1. orthorhombic Hg2ZnTe3 in Imm2: PBEsol+D3 volume per atom 30.7 A^3/atom
2. trigonal CdSnSb2 in P3m1: optB88-vdW volume per atom 37.3 A^3/atom